Simulation summary

monoclinic HfO₂, Te_{O} center, on the O site with 4 Hf neighbours at a mean 2.20 Å, net spin 1 μB at charge +3 and 0 μB at charge +2, in a metastable form at charge +2
functional: DD-r2SCAN
remark: it has rearranged away from the named sites; one charge is never the lowest (negative U); such values missed their lab check
emission width at 0 K (electron capture at charge +3): 0.56 eV